DFT results

* the gas-phase dissociative ionization e⁻ + GeMe2I2 → GeMeI2⁺ + CH3 + 2 e⁻: ωB97M-V//ωB97X-D3(BJ) (remark: not checked against measurements) thermochemical reaction threshold ΔE(0 K) 10.42 eV
* gas-phase dissociative electron attachment e⁻ + MnCp(NH2) → MnCp⁻ + NH2: PBE0-D3(BJ)//ωB97X-D3(BJ) (remark: not checked against measurements) thermochemical reaction threshold ΔE(0 K) 2.65 eV
* dissociative electron attachment to gas-phase Ta(NH2)5 producing Ta(NH2)4⁻ and NH2: PBE0-D3(BJ)//ωB97X-D3(BJ) (remark: not checked against measurements) thermochemical reaction threshold ΔE(0 K) 3.88 eV
* the gas-phase dissociative ionization e⁻ + FeI2 → FeI⁺ + I + 2 e⁻: B2GP-PLYP-D3(BJ)//ωB97X-D3(BJ) (remark: not checked against measurements; includes a large, rough spin-orbit shift) thermochemical reaction threshold ΔE(0 K) 11.01 eV